[r2SCAN with semicore states] low-density amorphous InGaZnO₄ (5.24 g/cm³), O atom (bonded to 1 In, 1 Ga and 2 Zn at 1.87 to 2.09 Å), no defects, quench #6 (remark: such values missed their lab check; a learned potential made the glass): ¹⁷O NMR quadrupolar coupling parameter C_Q = 3.24 MHz
[r²SCAN] amorphous In-Ga-Zn-O (In:Ga:Zn = 3:1:2), O atom (bonded to 1 Ga and 3 Zn at 1.87 to 2.26 Å), no defects, quench #5 (remark: such values missed their lab check; a learned potential made the glass): ¹⁷O NMR quadrupolar coupling parameter C_Q = -3.87 MHz, quadrupolar asymmetry parameter ηQ = 0.73
[LAK on r2SCAN geometries] amorphous In-Ga-Zn-O (In:Ga:Zn = 2:2:1), O atom (neighbours Ga at 1.81 Å (which has 4 O), Ga at 1.84 Å (4 O), In at 2.20 Å (6 O); 2.38 Å from the defect) at interstitial H (charge -1; as H on metal; nearest metals In at 1.7 Å, Ga at 2.5 Å, Ga at 2.6 Å, Ga at 3.3 Å and Ga at 3.3 Å) (remark: such values missed their lab check; a learned potential made the glass; the structure isn't a minimum in HSE06; usually not the lowest form at this charge): ¹⁷O NMR quadrupolar coupling parameter C_Q = 5.65 MHz, quadrupolar asymmetry parameter ηQ = 0.43
[r²SCAN] a-In-Ga-O (cation ratio In:Ga = 1:2), O atom (bonded to 3 In and 1 Ga at 2.11 to 2.31 Å), no defects, quench #2 (remark: such values missed their lab check; a learned potential made the glass): ¹⁷O NMR quadrupolar coupling parameter C_Q = -2.26 MHz, quadrupolar asymmetry parameter ηQ = 0.86
[HSE06 on r2SCAN geometries] amorphous In-Ga-Zn-O (In:Ga:Zn = 1:4:1), O atom (bonded to 3 Ga; 2.43 Å from the defect) at interstitial H (charge -1; as H on metal; nearest metals Zn at 1.6 Å, Ga at 1.8 Å, Ga at 2.7 Å, Ga at 3.4 Å and Ga at 3.4 Å) (remark: such values missed their lab check; a learned potential made the glass; usually not the lowest form at this charge): ¹⁷O NMR quadrupolar coupling parameter C_Q = 5.71 MHz
[HSE06 on r2SCAN geometries] amorphous In-Ga-Zn-O (In:Ga:Zn = 1:1:2), O atom (bonded to 2 In, 1 Ga and 1 Zn; 3.39 Å from the defect) at an O vacancy holding one H (charge +1; as H on metal; the missing O was bonded to 2 In and 2 Zn; nearest metals Zn at 1.9 Å, In at 2.1 Å, In at 2.5 Å, Zn at 3.0 Å and Ga at 3.4 Å) (remark: such values missed their lab check; a learned potential made the glass; the sign means little, as η is near 1): ¹⁷O NMR quadrupolar coupling parameter C_Q = -2.10 MHz
[HSE06 on r2SCAN geometries] amorphous In-Ga-Zn-O (In:Ga:Zn = 1:2:1), O atom (bonded to 1 In and 2 Ga; 3.07 Å from the defect) at an O vacancy holding two H (charge +2; as one H on metal and a hydroxyl; the missing O was bonded to 1 In, 2 Ga and 1 Zn; nearest metals Zn at 1.8 Å, In at 2.0 Å, Ga at 2.4 Å, Ga at 2.8 Å and Ga at 3.2 Å) (remark: such values missed their lab check; a learned potential made the glass; includes a lasting rearrangement of the glass): ¹⁷O NMR quadrupolar coupling parameter C_Q = 6.00 MHz
[LAK on r2SCAN geometries] amorphous In-Ga-Zn-O (In:Ga:Zn = 1:3:2), O atom (bonded to 1 In, 1 Ga and 1 Zn; 2.85 Å from the defect) at an O vacancy holding two H (charge 0; as two H on metals; the missing O was bonded to 2 Ga and 1 Zn; nearest metals Ga at 1.7 Å, Zn at 2.0 Å, Ga at 2.0 Å, Ga at 3.1 Å and In at 3.4 Å) (remark: such values missed their lab check; a learned potential made the glass): ¹⁷O NMR quadrupolar coupling parameter C_Q = 3.79 MHz
[HSE06 on r2SCAN geometries] amorphous In-Ga-Zn-O (In:Ga:Zn = 2:1:1), O atom (bonded to 2 In and 1 Ga; 3.30 Å from the defect) at an O vacancy (charge 0; the missing O was bonded to 4 In; nearest metals In at 1.7 Å, In at 1.9 Å, In at 2.4 Å, In at 2.7 Å and In at 3.6 Å) (remark: such values missed their lab check; a learned potential made the glass): ¹⁷O NMR quadrupolar coupling parameter C_Q = 6.00 MHz
[r2SCAN with semicore states] amorphous In-Zn oxide (In:Zn = 1:3), O atom (bonded to 1 In and 3 Zn at 1.91 to 2.15 Å), defect-free, quenched sample 1 (remark: such values missed their lab check; a learned potential made the glass): ¹⁷O NMR quadrupolar coupling parameter C_Q = 2.78 MHz
[r²SCAN] amorphous In-Ga oxide (In:Ga = 1:1), O atom (bonded to 1 In and 2 Ga; 2.90 Å from the defect) at an O vacancy (charge 0; the missing O was bonded to 1 In and 2 Ga; nearest metals Ga at 1.5 Å, Ga at 1.6 Å, In at 2.3 Å, In at 3.5 Å and Ga at 3.6 Å) (remark: such values missed their lab check; a learned potential made the glass; includes a lasting rearrangement of the glass): ¹⁷O NMR quadrupolar coupling parameter C_Q = 4.86 MHz, quadrupolar asymmetry parameter ηQ = 0.75
[HSE06 on r2SCAN geometries] amorphous In-Ga-Zn-O (In:Ga:Zn = 4:2:3), O atom (bonded to 2 In and 2 Zn; 3.67 Å from the defect) at an O vacancy (charge 0; the missing O was bonded to 3 In and 1 Zn; nearest metals In at 1.8 Å, Zn at 1.8 Å, In at 2.5 Å, In at 3.1 Å and Zn at 3.6 Å) (remark: such values missed their lab check; a learned potential made the glass): ¹⁷O NMR quadrupolar coupling parameter C_Q = 2.60 MHz
[HSE06 on r2SCAN geometries] amorphous In-Ga-Zn-O (In:Ga:Zn = 1:1:4), O atom (bonded to 2 In and 2 Zn; 3.09 Å from the defect) at interstitial H (charge -1; as H on metal; nearest metals In at 1.8 Å, Ga at 2.4 Å, Zn at 2.6 Å, Zn at 2.7 Å and Ga at 3.3 Å) (remark: such values missed their lab check; a learned potential made the glass; usually not the lowest form at this charge): ¹⁷O NMR quadrupolar coupling parameter C_Q = -2.21 MHz
[HSE06 on r2SCAN geometries] a-In-Ga-O (cation ratio In:Ga = 2:1), O atom (bonded to 4 In at 2.12 to 2.30 Å), no defects, quench #2 (remark: such values missed their lab check; a learned potential made the glass): ¹⁷O NMR quadrupolar coupling parameter C_Q = -2.11 MHz
[LAK on r2SCAN geometries] a-In-Zn-O (cation ratio In:Zn = 1:2), O atom (bonded to 2 In and 3 Zn at 2.11 to 2.25 Å), no defects, quench #1 (remark: such values missed their lab check; a learned potential made the glass): ¹⁷O NMR quadrupolar coupling parameter C_Q = 2.33 MHz
[HSE06 on r2SCAN geometries] a-Ga-Zn-O (cation ratio Ga:Zn = 1:2), O atom (bonded to 1 Ga and 3 Zn; 3.42 Å from the defect) at interstitial H (charge +1; as a hydroxyl; nearest metals Zn at 2.3 Å, Zn at 2.4 Å, Ga at 2.5 Å, Zn at 2.5 Å and Zn at 2.6 Å) (remark: such values missed their lab check; a learned potential made the glass; the sign means little, as η is near 1): ¹⁷O NMR quadrupolar coupling parameter C_Q = -2.19 MHz
[HSE06 on r2SCAN geometries] amorphous In-Ga-Zn-O (In:Ga:Zn = 3:1:1), O atom (bonded to 3 In and 1 Ga; 3.31 Å from the defect) at interstitial H (charge -1; as H on metal; nearest metals Ga at 1.6 Å, Ga at 2.1 Å, Ga at 3.1 Å, In at 3.2 Å and In at 3.2 Å) (remark: such values missed their lab check; a learned potential made the glass; usually not the lowest form at this charge): ¹⁷O NMR quadrupolar coupling parameter C_Q = 2.92 MHz
[HSE06 on r2SCAN geometries] amorphous In-Ga-Zn-O (In:Ga:Zn = 5:1:6), O atom (bonded to 2 In and 1 Zn; 3.26 Å from the defect) at interstitial H (charge -1; as H on metal; nearest metals Zn at 1.6 Å, In at 2.0 Å, Zn at 3.0 Å, Ga at 3.1 Å and Zn at 3.2 Å) (remark: such values missed their lab check; a learned potential made the glass; usually not the lowest form at this charge): ¹⁷O NMR quadrupolar coupling parameter C_Q = 4.05 MHz
[LAK on r2SCAN geometries] Ga₂O₃ with an amorphous structure, O atom (bonded to 3 Ga; 2.87 Å from the defect) at an O vacancy (charge 0; the missing O was bonded to 3 Ga; nearest metals Ga at 1.5 Å, Ga at 1.7 Å, Ga at 2.2 Å, Ga at 3.3 Å and Ga at 3.5 Å) (remark: such values missed their lab check; a learned potential made the glass): ¹⁷O NMR quadrupolar coupling parameter C_Q = 4.71 MHz
[r2SCAN with semicore states] a-In-Zn-O (cation ratio In:Zn = 1:5), O atom (bonded to 1 In and 2 Zn at 1.93 to 2.08 Å), no defects, quench #1 (remark: such values missed their lab check; a learned potential made the glass; the sign means little, as η is near 1): ¹⁷O NMR quadrupolar coupling parameter C_Q = -4.73 MHz
[r²SCAN] amorphous In-Ga-Zn-O (In:Ga:Zn = 2:1:2), O atom (bonded to 1 In and 2 Ga; 1.79 Å from the defect) at interstitial H (charge +1; as a hydroxyl; nearest metals Ga at 2.3 Å, Zn at 2.5 Å, In at 2.5 Å, Ga at 2.6 Å and Zn at 2.9 Å) (remark: such values missed their lab check; a learned potential made the glass): ¹⁷O NMR quadrupolar coupling parameter C_Q = 4.33 MHz, quadrupolar asymmetry parameter ηQ = 0.51
[HSE06 on r2SCAN geometries] amorphous In-Ga-Zn-O (In:Ga:Zn = 10:1:1), O atom (bonded to 4 In; 3.14 Å from the defect) at an O vacancy holding two H (charge +2; as one H on metal and a hydroxyl; the missing O was bonded to 4 In; nearest metals In at 2.1 Å, In at 2.2 Å, In at 2.3 Å, In at 2.3 Å and In at 3.4 Å) (remark: such values missed their lab check; a learned potential made the glass; the sign means little, as η is near 1): ¹⁷O NMR quadrupolar coupling parameter C_Q = -1.59 MHz
[HSE06 on r2SCAN geometries] amorphous In-Ga-Zn-O (In:Ga:Zn = 5:1:3), O atom (bonded to 1 In, 1 Ga and 2 Zn; 2.56 Å from the defect) at an O vacancy (charge 0; the missing O was bonded to 3 In and 1 Ga; nearest metals In at 2.0 Å, In at 2.1 Å, In at 2.3 Å, Ga at 2.6 Å and In at 3.5 Å) (remark: such values missed their lab check; a learned potential made the glass; it may ionize in a larger cell): ¹⁷O NMR quadrupolar coupling parameter C_Q = 3.81 MHz
[LAK on r2SCAN geometries] a-Ga-Zn-O (cation ratio Ga:Zn = 1:5), O atom (bonded to 4 Zn; 3.02 Å from the defect) at interstitial H (charge -1; as a hydroxyl; nearest metals Zn at 2.4 Å, Zn at 2.4 Å, Zn at 2.6 Å, Zn at 2.6 Å and Zn at 2.7 Å) (remark: such values missed their lab check; a learned potential made the glass; metals trap two of the electrons, and in HSE06 such forms are almost never as stable as charge +1; includes a lasting rearrangement of the glass; the sign means little, as η is near 1): ¹⁷O NMR quadrupolar coupling parameter C_Q = -1.00 MHz
[r²SCAN] a-In-Zn-O (cation ratio In:Zn = 1:1), O atom (bonded to 4 Zn; 3.24 Å from the defect) at interstitial H (charge +1; as a hydroxyl; nearest metals Zn at 2.3 Å, Zn at 2.5 Å, In at 2.6 Å, Zn at 2.9 Å and In at 2.9 Å) (remark: such values missed their lab check; a learned potential made the glass; the sign means little, as η is near 1): ¹⁷O NMR quadrupolar coupling parameter C_Q = 1.96 MHz, quadrupolar asymmetry parameter ηQ = 0.93